First-principles data

DFT (PBEsol) run on Nb3Au in Pm-3n finished: D_calc = 11.43 g/cm³, average nearest-neighbor distance ⟨dNN⟩ = 2.661 Å, lattice parameter a = 5.170 Å, avg. NN distance at the Au site (12 neighbors) = 2.890 Å; vs lab value: a = 5.21 Å (A15)
DFT (PBE) run on VRe2Sn in Ama2 finished: D_calc = 13.97 g/cm³, average nearest-neighbor distance ⟨dNN⟩ = 2.607 Å, lattice parameter a = 4.553 Å, lattice constant b = 9.959 Å, lattice parameter c = 5.682 Å, avg. 1NN shell distance (Re site) = 2.794 Å
DFT (PBE) run on NaLiSO4 in P63 finished: D_calc = 2.225 g/cm³, average nearest-neighbor distance ⟨dNN⟩ = 1.685 Å, lattice parameter a = 5.064 Å, lattice parameter c = 8.469 Å, avg. NN distance at the Na site (9 neighbors) = 2.849 Å; vs lab value: NaLiSO4 (hexagonal, P31c): density = 2.54 g/cm³
DFT (PBEsol) run on GeO8PbSi2 in No. 12 finished: D_calc = 6.662 g/cm³, average nearest-neighbor distance ⟨dNN⟩ = 1.834 Å, lattice parameter a = 8.805 Å, lattice constant b = 5.864 Å, lattice parameter c = 4.482 Å, conventional unit-cell parameter β = 91.85 degrees
DFT (PBEsol) run on cubic strontium stannate in No. 221 finished: D_calc = 6.332 g/cm³, average nearest-neighbor distance ⟨dNN⟩ = 2.196 Å, lattice parameter a = 4.055 Å, avg. NN distance at the Sr site (12 neighbors) = 2.868 Å; vs lab value: SrSnO3 (perovskite, Pnma): density = 6.434 g/cm³ (from unit-cell volume)
DFT (PBE) run on InN4Sc3 in No. 166 finished: D_calc = 5.348 g/cm³, average nearest-neighbor distance ⟨dNN⟩ = 2.267 Å, lattice parameter a = 3.236 Å, lattice parameter c = 31.41 Å, avg. NN distance at the In site (6 neighbors) = 2.330 Å
PBE+D3(BJ) run on Mo4Se5Te3 in P3m1 finished: D_calc = 7.539 g/cm³, average nearest-neighbor distance ⟨dNN⟩ = 2.580 Å, lattice parameter a = 3.358 Å, lattice parameter c = 26.19 Å, avg. NN distance at the Mo site (6 neighbors) = 2.601 Å
DFT (PBEsol) run on Co2PdRuSi8 in No. 47 finished: D_calc = 5.526 g/cm³, average nearest-neighbor distance ⟨dNN⟩ = 2.322 Å, lattice parameter a = 3.771 Å, lattice constant b = 5.839 Å, lattice parameter c = 7.507 Å, avg. NN distance at the Pd site (8 neighbors) = 2.493 Å
DFT (PBEsol) run on HfTiO4 (hafnium titanate) in No. 141 finished: D_calc = 6.713 g/cm³, average nearest-neighbor distance ⟨dNN⟩ = 1.845 Å, lattice parameter a = 6.737 Å, lattice parameter c = 6.330 Å, avg. NN distance at the Ti site (4 neighbors) = 1.796 Å; vs lab value: HfTiO4 (Pbcn): density = 7.21 g/cm³
DFT (PBE) run on HfVN2 in P-6m2 finished: D_calc = 10.39 g/cm³, average nearest-neighbor distance ⟨dNN⟩ = 2.152 Å, lattice parameter a = 2.976 Å, lattice parameter c = 5.367 Å, avg. NN distance at the V site (6 neighbors) = 2.123 Å
DFT (PBEsol) run on GeSiTe8Zr2 in No. 47 finished: D_calc = 5.923 g/cm³, average nearest-neighbor distance ⟨dNN⟩ = 2.771 Å, lattice parameter a = 3.909 Å, lattice constant b = 9.658 Å, lattice parameter c = 9.684 Å, avg. 1NN shell distance (Te site) = 2.803 Å
rVV10 run on GeIn3SbSe7 in P3m1 finished: D_calc = 5.709 g/cm³, average nearest-neighbor distance ⟨dNN⟩ = 2.792 Å, lattice parameter a = 4.077 Å, lattice parameter c = 22.06 Å, avg. NN distance at the In site (6 neighbors) = 2.862 Å
DFT (LDA) run on BrCu2N2P in No. 187 finished: D_calc = 6.535 g/cm³, average nearest-neighbor distance ⟨dNN⟩ = 2.116 Å, lattice parameter a = 2.788 Å, lattice parameter c = 10.04 Å, avg. NN distance at the P site (6 neighbors) = 1.989 Å
DFT (PBE) run on Al5N2P3 in No. 160 finished: D_calc = 2.587 g/cm³, average nearest-neighbor distance ⟨dNN⟩ = 2.101 Å, lattice parameter a = 3.573 Å, lattice parameter c = 44.56 Å, avg. NN distance at the N site (4 neighbors) = 2.071 Å
DFT (PBE) run on YSn2Pb in P4/mmm finished: D_calc = 8.075 g/cm³, average nearest-neighbor distance ⟨dNN⟩ = 3.371 Å, lattice parameter a = 4.828 Å, lattice parameter c = 4.706 Å, avg. NN distance at the Y site (12 neighbors) = 3.386 Å
DFT (PBEsol) run on Mn3O6Se in No. 146 finished: D_calc = 5.279 g/cm³, average nearest-neighbor distance ⟨dNN⟩ = 1.914 Å, lattice parameter a = 5.183 Å, lattice parameter c = 13.78 Å, avg. NN distance at the Se site (6 neighbors) = 2.048 Å